{"compound": "Al6N5P", "space_group": "P31m", "system": "Ge substituting for P, 1 in 6", "method": "DFT-HSE06", "calculated largest gap near EF [eV]": 2.571, "calculated energy gap between occupied and unoccupied states [eV]": 0.000, "M_tot per cell [μB]": 1, "maximum spin magnetic moment on a single atom [μB]": 0.319}
{"compound": "Cu3O2F2", "space_group": "P2_1/c, No. 14", "method": "DFT-r2SCAN", "remark": "doubtful: two programs disagree under PBEsol", "magnetic moment [μB per atom]": 0.43}
{"compound": "LaYO3", "space_group": "P6/mmm", "system": "(10-11) surface, 16.2 Å film", "method": "DFT-PBEsol", "surface formation energy [J/m2]": 0.75}
{"compound": "Ni3Zn4", "space_group": "P63/m", "system": "Al substituting for Zn (next to 9 Ni and 3 Zn), 1 in 16", "method": "DFT-PBEsol", "substitutional energy [eV]": -0.91}
{"compound": "Ba2Pt2Al", "space_group": "R-3m, No. 166", "method": "DFT-r2SCAN", "unit-cell parameter a [Å]": 4.379, "lattice constant c [Å]": 30.12, "mass density [g/cm3]": 6.889, "mean nearest-neighbour (NN) spacing [Å]": 2.861, "minimum atomic pair distance r_min [Å]": 2.610}
{"compound": "CuGa4Al", "space_group": "I4/mcm", "system": "neutral Al vacancy, 24-atom cell", "method": "DFT-r2SCAN", "D(E) averaged from about 0.4 eV below to about 0.4 eV above EF [states/eV per atom]": 0.269}
{"compound": "MgHgPbSiP4", "space_group": "I-4, No. 82", "method": "DFT (LDA)", "elastic Debye temperature θD [K]": 277.4}
{"compound": "Sr5Ca", "space_group": "P4/mmm", "system": "(101) surface, 13.2 Å film", "method": "DFT-r2SCAN", "workfunction [eV]": 2.51}
{"compound": "CaLaCo4P4(101) surface", "space_group": "P4/mmm, No. 123", "system": "3.5 Å slab", "method": "HSEsol", "remark": "doubtful: it includes the strain energy of another functional's geometry", "surface formation energy [J/m2]": 1.30}
{"compound": "HfTiTe4", "space_group": "P-3m1, No. 164", "system": "iodine replacing tellurium (I_Te) (site 2 of 4), 1 out of 24", "method": "rev-vdW-DF2", "D(E) averaged from about 0.4 eV below to about 0.4 eV above EF [states/eV per atom]": 0.488}
{"compound": "Hf2Se3", "space_group": "P2_1/m, No. 11", "method": "DFT-PBEsol", "cell volume per atom [Å³/atom]": 22.0}
{"compound": "CuCdGaS3(010) surface", "space_group": "Cm, No. 8", "system": "5.7 Å slab", "method": "DFT-r2SCAN", "ionization energy [eV]": 5.31}
{"compound": "chalcopyrite CuAlS2", "space_group": "I-42d, No. 122", "system": "iron replacing aluminum (Fe_Al), 1 out of 8", "measured": "undoped CuAlS2 (chalcopyrite, I-42d): band gap = 3.35 eV", "method": "DFT-HSE06", "remark": "doubtful", "calculated largest gap near EF [eV]": 1.549}
{"compound": "LiTlSe2(110) surface", "space_group": "I-42d, No. 122", "system": "10.5 Å slab", "method": "sX-LDA", "ionization energy [eV]": 6.54}
{"compound": "Hf4CoAg(110) surface", "space_group": "P4/mmm, No. 123", "system": "4.5 Å slab", "method": "DFT-HSE06", "magnetic moment [μB per atom]": 0.07}
{"compound": "CsK3Cu2P2", "space_group": "Pm", "system": "neutral Cs vacancy, 32-atom cell, from the pure elements", "method": "MACE-MPA-0 (machine-learned potential)", "formation energy [eV]": 0.01}